Simulation summary

r2SCAN predicts that the 121Sb Mössbauer spectrum of Ca2Pd3Sb2 (C2/m) has an isomer shift at Sb nuclei (InSb standard) of 1.14 mm/s, an electric quadrupole interaction parameter eQV_zz for antimony of 6.30 mm/s, an EFG tensor eigenvalue Vzz for Sb of -14.4 ×10²¹ V/m² and an EFG asymmetry parameter η at the Sb site of 0.85.
r2SCAN gives Pt4Cu2In2B (platinum copper indium boride) (I4/mmm, tetragonal) a 5d orbital population per Pt atom (occupied states) of 9.0, a barycentre of the filled part of the Pt 5d band referenced to the Fermi energy of -4.09 eV, a 3d orbital population per Cu atom (occupied states) of 9.7, a barycentre of the filled part of the Cu 3d band referenced to the Fermi energy of -3.24 eV, a 5s orbital population per In atom (occupied states) of 1.2 and a barycentre of the filled part of the In 5s band referenced to the Fermi energy of -7.05 eV.